Simulation summary

With PBEsol, we obtain for CsLiCdS2 (P3m1) an E_f of -1.0 eV atom⁻¹.
Calculations on 8H-SiC (P6₃mc) (at 6 GPa) with HSE06 yield a theoretical bandgap of 2.7 eV. In experiments on SiC (8H, P63mc) at ambient pressure, the band gap is 2.86 eV (indirect, exciton gap).
With r2SCAN, we obtain for YScCO (P6₃mc) an average volume per atom of 15 Å^3/atom.
With HSE06, we obtain for Ga₅B₃N₆As₂ (P3m1) an average volume per atom of 12 Å^3/atom.